Computed values

Mg6Ni2Ga (space group Immm) by DFT (r2SCAN) => width of the photon-energy range with hyperbolic dispersion 0.00 eV, interband ε$_2$ averaged over 800–2500 nm 49
Rb$_7$AuO$_2$I$_2$ (space group No. 44) by r²SCAN+rVV10 => mean Rb Bader volume 30.9 Å^3, mean Au Bader volume 49.2 Å^3, mean O Bader volume 25.7 Å^3, mean I Bader volume 62.0 Å^3
LiYSiO$_4$ (space group No. 62) by r²SCAN shifted to the HSE06 gap => threshold energy for direct absorption of 1 per micrometer 7.23 eV, calculated absorption onset energy minus bandgap 0.59 eV, threshold energy for direct absorption of 10 per micrometer 7.86 eV, coefficient of direct absorption for 589 nm light 0.00 per μm, photovoltaic efficiency limit of a 0.5 μm film from direct optical transitions 0.0 %
manganese(II) tellurite (MnTeO$_3$) (space group No. 62) by r²SCAN+U => magnetic moment 0.0 Bohr magnetons per atom
CsBePaS$_4$ (space group No. 11) by r²SCAN+rVV10 => VBM-referenced center of mass of the occupied S 3p partial DOS -2.25 eV
SrIrPdGa$_2$ (space group No. 119) by DFT (r2SCAN) => unscreened Drude ħω_p 4.23 eV, smallest principal value of unscreened ħω_p 3.73 eV, lowest bulk plasmon energy 6.35 eV, −ε′/ε″ (633 nm) 0.26, solar absorptance of an opaque sample 41 %, luminous transmittance T$_{lum}$ for a 10 nm thin film 28 %
MgNi5Al6 (space group Cmmm) by DFT (r2SCAN) => (ρλ)_max (worst transport axis) 13.9 ×10⁻¹⁶ Ω m²
TaCoZn$_2$ (space group No. 99) by DFT (r2SCAN) => absorptive part of the interband relative permittivity at 0.5 eV 29, absorptive part of the interband relative permittivity at 0.75 eV 41, absorptive part of the interband relative permittivity at 1 eV 40, absorptive part of the interband relative permittivity at 1.25 eV 31, absorptive part of the interband relative permittivity at 1.5 eV 24, absorptive part of the interband relative permittivity at 2 eV 22